First-principles data

formula; case; method; remark; result
InGaZnO4 in a low-density amorphous state at 5.24 g/cm³; metal atom (of those within 4 Å) whose 1s level changes most at an O vacancy (charge +2); LAK ΔSCF on r²SCAN geometries; "not checked against measurements; a learned potential made the glass; without the cell's charged background, about 0.2 eV higher per unit of positive charge; some sites aren't minima in HSE06; some sites include a lasting rearrangement of the glass"; "In 3d core-level shift (CLS) averaged over 5 In sites and referenced to the mean In binding energy in the defect-free film 0.65 eV; minimum In 3d core-level shift (CLS) across 5 In sites, referenced to the mean In binding energy in the defect-free film 0.31 eV; highest In 3d core-level shift among 5 In sites, relative to the mean In 3d binding energy of the defect-free film 1.17 eV"
non-crystalline In–Ga–Zn oxide with [In]:[Ga]:[Zn] = 2:1:1; "In atom (with a share of the trapped electrons; neighbours O at 2.08, 2.17, 2.18 and 2.22 Å; nearest metal Zn at 2.65 Å; 1.86 Å from the defect) at an O vacancy (charge 0; the missing O was bonded to 3 In and 1 Zn; nearest metals Zn at 1.8 Å, In at 1.9 Å, In at 2.1 Å, In at 2.2 Å and In at 3.6 Å)"; HSE06 ΔSCF on r²SCAN geometries; "not checked against measurements; a learned potential made the glass; includes a lasting rearrangement of the glass"; In 3d core-level binding energy shift relative to the In average in the defect-free film -0.51 eV
a-InGaO (In:Ga = 2:1); "In atom (with a share of the trapped electrons; neighbours O at 2.12, 2.18, 2.34 and 2.49 Å; nearest metal In at 2.79 Å; 3.41 Å from the defect) at interstitial H (charge -1; as a hydroxyl; nearest metals Ga at 2.4 Å, In at 2.4 Å, Ga at 2.4 Å, In at 2.7 Å and Ga at 2.7 Å)"; HSE06 ΔSCF on r²SCAN geometries; "not checked against measurements; a learned potential made the glass; the structure isn't a minimum in HSE06; metals trap two of the electrons, and in HSE06 such forms are almost never as stable as charge +1; without the cell's charged background, about 0.2 eV higher per unit of positive charge"; In 3d core-level binding energy shift relative to the In average in the defect-free film -0.20 eV
non-crystalline In–Ga–Zn oxide with [In]:[Ga]:[Zn] = 4:1:1; "In atom (neighbours O at 2.05, 2.05, 2.23 and 2.32 Å; H at 1.86 Å; nearest metal In at 3.14 Å; 1.86 Å from the defect) at an O vacancy holding two H (charge +2; as one H on metal and a hydroxyl; the missing O was bonded to 4 In; nearest metals In at 2.1 Å, In at 2.2 Å, In at 2.3 Å, In at 2.7 Å and In at 3.6 Å)"; LAK ΔSCF on r²SCAN geometries; "not checked against measurements; a learned potential made the glass; includes a lasting rearrangement of the glass; without the cell's charged background, about 0.2 eV higher per unit of positive charge"; In 3d core-level binding energy shift relative to the In average in the defect-free film 0.47 eV